Simulation summary

Q: What does r²SCAN+rVV10 give for the reaction O-WCl4* + Si2H6 → O-WHCl3* + SiH2(SiH3)Cl (ligand swap with a co-reactant; following O-H* + WCl5 → O-WCl4* + HCl; the grafted W is bonded to one O and one OH of the surface) on hydroxylated α-cristobalite SiO2(101) with 4.9 single silanols per nm² (lateral cell area of 1.63 nm²) (remark: not checked against measurements; the reference surface relaxed to a lower form)?
A: The surface reaction barrier from the adsorbed reactant, E_act is 0.93 eV, the saddle-point energy relative to the separated reactants is 0.57 eV, the ΔE‡_rev (adsorbed products) is 0.72 eV and the overall energy barrier including desorption (largest rise from any state to a later one) is 0.93 eV.